Computed values

According to PET-OMat-S (machine-learned potential), TaNi2Ga (P4/mmm) has a lowest ω_opt(Γ) (< 0 if imaginary) of 117.5 cm^-1.
At the optB88-vdW level, LaPtIn3 (I4mm) shows a lowest ω_opt(Γ) (< 0 if imaginary) of 26.12 cm^-1.
At the DFT (PBEsol) level, CaAlSi (P4/nmm) shows a lowest ω_opt(Γ) (< 0 if imaginary) of 142.9 cm^-1, a phonon-limited in-plane resistivity ρab at 300 K of 19.26 uOhm cm, a ρc (phonon-limited, 300 K) of 39.63 uOhm cm, an electron-phonon coupling constant λ of 0.412 and an electron mean free path (EMFP) at 300 K of 6.284 nm.
According to DFT (PBEsol), In2GaN3 (P-3m1) (+1% biaxial strain parallel to (0001)) has a lowest ω_opt(Γ) (< 0 if imaginary) of 94.42 cm^-1.
At the DFT (r2SCAN) level, ordered Cd0.75Zn0.25Te (P-4m2) shows a lowest ω_opt(Γ) (< 0 if imaginary) of 32.56 cm^-1, a directionally averaged lattice thermal conductivity κL at 300 K of 4.559 W/(m K), a κL perpendicular to c at 300 K of 4.833 W/(m K), a phonon thermal conductivity along the c-axis at 300 K of 4.010 W/(m K) and an isotopically pure lattice thermal conductivity κ_pure at 300 K, averaged over x, y and z of 4.637 W/(m K).
At the rigid-ion Morse (force field) level, wadsleyite (Mg2SiO4) (Imma) shows a lowest ω_opt(Γ) (< 0 if imaginary) of 196.6 cm^-1.
According to rVV10, HfSn2S4Se2 (P-3m1) has a lowest ω_opt(Γ) (< 0 if imaginary) of 19.84 cm^-1.
According to PET-OMAD-S (machine-learned potential), Rb2AgRhH6 (P-3m1) has a lowest ω_opt(Γ) (< 0 if imaginary) of 20.42 cm^-1.
At the DFT (PBEsol) level, wurtzite CdSe (P63mc) (-2% biaxial strain in the (10-10) plane) shows a lowest ω_opt(Γ) (< 0 if imaginary) of 29.80 cm^-1.
At the SOGGA11 level, In5PAs4 (I-4m2) shows a lowest ω_opt(Γ) (< 0 if imaginary) of 24.95 cm^-1.
According to DFT (r2SCAN), MgTaAu2 (Pmmm) has a lowest ω_opt(Γ) (< 0 if imaginary) of 73.32 cm^-1.
At the DFT (r2SCAN) level, Ba5Au2O8 (I4/mmm) shows a lowest ω_opt(Γ) (< 0 if imaginary) of 60.65 cm^-1.
According to DFT (PBEsol), CuScAl4O8 (R3m) has a lowest ω_opt(Γ) (< 0 if imaginary) of 82.50 cm^-1.
At the MACE-MPA-0 (machine-learned potential) level, Zr8Pd (I4/mmm) shows a lowest ω_opt(Γ) (< 0 if imaginary) of -44.88 cm^-1.
At the GFN1-xTB (tight binding) level, Ga6PAs5 (C222) shows a lowest ω_opt(Γ) (< 0 if imaginary) of 61.01 cm^-1.
At the hybrid DFT (HSE06) level, L12 NbZn3 shows a lowest ω_opt(Γ) (< 0 if imaginary) of 155.0 cm^-1.